Computed values

| crystal | symmetry | system | measured | theory | low-frequency dielectric constant |
|---|---|---|---|---|---|
| La3NOS2 | C2/m | shear strain of +2.25% between the [100] and [010] directions | - | GGA-PBEsol | 18.3 |
| MgS | R3m | - | MgS (rock salt, Fm-3m): static permittivity = 11 | GGA-PBEsol | 6.7 |